* TiS3, neutral Ti-on-S antisite (4-fold site) in a sheet, 32-atom cell, Ti-rich: HSE06 energy of formation 0.83 eV